DFT results

Ti$_{2}$AlO$_{5}$ [No. 63] was studied in r2SCAN+U, where its formation energy relative to the convex hull equals 37 meV/atom and its density ρ equals 3.86 g/cc.
Within r2SCAN+rVV10, CdLiRb$_{2}$Br$_{5}$ [No. 36] is found to have a heat of formation of -1.63 eV/atom.